Simulation summary

Cd2Ru3Ta2 (I4/mmm, tetragonal) | r²SCAN | magnetic moment per atom: 0.0 μB/atom